First-principles data

Sr3Ba3As2P4 (10-10) surface [P-62m, hexagonal], terminated by Ba over 2 P
functional: r2SCAN+rVV10
surface energy: 0.9 J/m2

CoNbP (001) surface [Pnma, orthorhombic], terminated by Nb over P
functional: r²SCAN
work function: 3.9 eV

VSr2N3 (021) surface [C2/c, monoclinic], terminated by Sr over N, Sr (out of SrN), N (out of SrN), V, N and SrN, from the bulk band edges
functional: r²SCAN
ionization energy: 2.7 eV

PtBaCl6 [C2/c, monoclinic], Ba_i
functional: r2SCAN+rVV10 with HSE06 band edges
remark: further charges may be stable
transition level above valence band (+2/+1): 1.49 eV
transition level below conduction band (+2/+1): 1.61 eV

wurtzite GaN [P63mc], C on Ga's site next to interstitial F
functional: HSE06
remark: C_Ga–F_i(+2) can rearrange into a lower defect; C_Ga–F_i can rearrange into a lower defect; shallow levels aren't counted
highest stable charge: 2 e

Ba3Mn2PtO9 [R-3m], (10-14) surface, ending in half a plane of Mn2O2 over 2 O
functional: r2SCAN+U
calculated gap at face: 1.46 eV

NaSi [C2/c, monoclinic], H_i, at the chemical potential limit most favorable to the defect
functional: r2SCAN with HSE06 band edges
remark: further charges may be stable
formation energy with Fermi level in mid gap: 1.13 eV

hcp Dy (10-11) surface [P6_3/mmc, hexagonal], terminated by Dy over Dy
functional: r²SCAN
tensile surface stress averaged over directions: 0.5 N/m